Simulation summary

- molybdenum vacancy in free-standing single-layer 2H-MoSe2: rev-vdW-DF2 (remark: such values missed their lab check) (−2/−1) double acceptor level above the valence band 1.71 eV, (−2/−1) double acceptor level below the conduction band -0.22 eV, vacuum-referenced (-1/-2) charge transition level -3.82 eV